optB88-vdW//rev-vdW-DF2 predicts that SiClOCH3 adsorbate on the Si-terminated (021) surface of ZrSi2 (axis setting c < a < b) (remark: the same calculation in rev-vdW-DF2 missed its lab check) has a ΔEf (references: CH4(g), H2O(g), SiH4(g), HCl(g), H2(g)) of -1.52 eV. r2SCAN meta-GGA gives Zn-on-Hf substitutional defect near the amorphous HfO2/amorphous In3GaZn2O8 heterointerface (located 2.0 Å from interface 1 within amorphous HfO2, 8 O nearest neighbours, EF at VBM(a-In3GaZn2O8), μ referenced to hcp Zn, hcp Hf) (remark: one site in one model; includes a wider rearrangement of the stack; not converged with the cell's size; not checked against measurements) an E_form(q = -1) of 9.39 eV and an E_form(q = -2) of 9.85 eV. RPBE//rev-vdW-DF2 gives CHC(CF3)(O)O on the (100) surface of iridium (remark: the same calculation in rev-vdW-DF2 missed its lab check) a reaction energy of formation from gaseous CH4, H2O, HF and H2 of 7.16 eV. r²SCAN+rVV10//rev-vdW-DF2 predicts that adsorbed CH3CH2CCHCCHCH on Co/Si-terminated CoSi2(110) (remark: the same calculation in rev-vdW-DF2 missed its lab check) has a formation energy ΔEf with respect to gaseous CH4 and H2 of 6.13 eV.